Simulation summary

formula  symmetry  functional  result
KV(HPO4)(PO4)  Pc  Boltzmann equation in r2SCAN+U  κC/(κP + κC) at T = 300 K (r2SCAN+U phonon BTE) 46.00 %; r2SCAN+U BTE mode-averaged phonon linewidth normalized by frequency at 300 K 6.50 %
NaV(HPO4)(PO4)  Pc  Boltzmann equation in r2SCAN+U  κC/(κP + κC) at T = 300 K (r2SCAN+U phonon BTE) 22.00 %; r2SCAN+U BTE mode-averaged phonon linewidth normalized by frequency at 300 K 2.70 %
BaCu(PO4)F  P212121  Boltzmann equation in r2SCAN+U  κC/(κP + κC) at T = 300 K (r2SCAN+U phonon BTE) 19.46 %; mean phonon Γ/ω (r2SCAN+U, 300 K) 3.1 %
Cu3Mo2O8(OH)2  P-1  Boltzmann equation in r2SCAN+U  κC/(κP + κC) at T = 300 K (r2SCAN+U phonon BTE) 19.47 %; r2SCAN+U BTE mode-averaged phonon linewidth normalized by frequency at 300 K 3.97 %
TiSn2O6  P42/mnm  Boltzmann equation in r2SCAN+U+rVV10  κC/(κP + κC) at T = 300 K (r2SCAN+U phonon BTE) 2.44 %; lattice thermal conductivity along the least conductive direction at 300 K (BTE, r2SCAN+U) 20.81 W/(m·K); ratio of maximum to minimum directional lattice thermal conductivity at 300 K from the Boltzmann transport equation with r2SCAN+U 1.20; r2SCAN+U BTE mode-averaged phonon linewidth normalized by frequency at 300 K 1.24 %; r2SCAN+U+rVV10 mean lattice thermal conductivity κl at 300 K 22.2 W/(m·K)
Sr2MnMoO6  P21/c  Boltzmann equation in r2SCAN+U  κC/(κP + κC) at T = 300 K (r2SCAN+U phonon BTE) 21.09 %; mean phonon Γ/ω (r2SCAN+U, 300 K) 3.9 %
W3TeO12  P1  Boltzmann equation in r2SCAN+U  κC/(κP + κC) at T = 300 K (r2SCAN+U phonon BTE) 3.88 %; ratio of maximum to minimum directional lattice thermal conductivity at 300 K from the Boltzmann transport equation with r2SCAN+U 1.22; lattice thermal conductivity along the least conductive direction at 300 K (BTE, r2SCAN+U) 10.59 W/(m·K); r2SCAN+U BTE mode-averaged phonon linewidth normalized by frequency at 300 K 1.46 %; Tr(κph)/3 at 300 K from the phonon Boltzmann equation at the r2SCAN+U level 11.63 W/(m·K)
Li2CoO2  P-3m1  Boltzmann equation in r2SCAN+U  κC/(κP + κC) at T = 300 K (r2SCAN+U phonon BTE) 3.74 %; r2SCAN+U BTE mode-averaged phonon linewidth normalized by frequency at 300 K 2.45 %
MgFe2Mo2O8Cl2  C2/m  Boltzmann equation in r2SCAN+U  κC/(κP + κC) at T = 300 K (r2SCAN+U phonon BTE) 20.00 %; r2SCAN+U BTE mode-averaged phonon linewidth normalized by frequency at 300 K 4.70 %
K2TiO3  Cmcm  Boltzmann equation in r2SCAN+U  κC/(κP + κC) at T = 300 K (r2SCAN+U phonon BTE) 19.34 %; ratio of maximum to minimum directional lattice thermal conductivity at 300 K from the Boltzmann transport equation with r2SCAN+U 4.00; lattice thermal conductivity along the least conductive direction at 300 K (BTE, r2SCAN+U) 1.09 W/(m·K); r2SCAN+U BTE mode-averaged phonon linewidth normalized by frequency at 300 K 7.13 %; Tr(κph)/3 at 300 K from the phonon Boltzmann equation at the r2SCAN+U level 2.27 W/(m·K)
schafarzikite-type NiSb2O4  -  Boltzmann equation in r2SCAN+U  κC/(κP + κC) at T = 300 K (r2SCAN+U phonon BTE) 9.64 %; r2SCAN+U BTE mode-averaged phonon linewidth normalized by frequency at 300 K 2.02 %
tetragonal CuCr2O4  I41/amd  Boltzmann equation in r2SCAN+U  κC/(κP + κC) at T = 300 K (r2SCAN+U phonon BTE) 8.00 %; mean phonon Γ/ω (r2SCAN+U, 300 K) 2.6 %
LiNiVO4  Imma  Boltzmann equation in r2SCAN+U  κC/(κP + κC) at T = 300 K (r2SCAN+U phonon BTE) 5.00 %; r2SCAN+U BTE mode-averaged phonon linewidth normalized by frequency at 300 K 2.50 %
A-site-ordered perovskite YCu3Mn4O12  -  Boltzmann equation in r2SCAN+U  κC/(κP + κC) at T = 300 K (r2SCAN+U phonon BTE) 6.28 %; r2SCAN+U BTE mode-averaged phonon linewidth normalized by frequency at 300 K 1.43 %
Na4Ni5O10  P-1  Boltzmann equation in r2SCAN+U  κC/(κP + κC) at T = 300 K (r2SCAN+U phonon BTE) 6.03 %; mean phonon Γ/ω (r2SCAN+U, 300 K) 1.3 %
Lu3CuO6  P-1  Boltzmann equation in r2SCAN+U  κC/(κP + κC) at T = 300 K (r2SCAN+U phonon BTE) 4.21 %; r2SCAN+U BTE mode-averaged phonon linewidth normalized by frequency at 300 K 2.70 %; Tr(κph)/3 at 300 K from the phonon Boltzmann equation at the r2SCAN+U level 7.66 W/(m·K)